| Crystal | Space group | Functional | Lowest q = 0 optical phonon frequency ν_opt (minus sign if imaginary) [1/cm] |
|---|---|---|---|
| MgLaLuO₄ | I4mm, #107 | MACE-MPA-0 (machine-learned potential) | -124.9 |